With r2SCAN, we obtain for LiGdZn2Ge2 [P-3m1] an enthalpy of formation of -0.54 eV atom⁻¹.